DFT results

monoclinic hafnium dioxide, nearest-neighbor $\mathrm{Lu_{Hf}}$–$\mathrm{Sn_{Hf}}$ pair, charge -1, atom: Sn with 7 O at 2.00 to 2.52 Å, part of the defect by HSE06 ΔSCF on r2SCAN geometries (remark: such values missed their lab check, which had only other elements) → ΔE$_{B}$(Sn 3d) relative to Sn_Hf (q = 0) -0.27 eV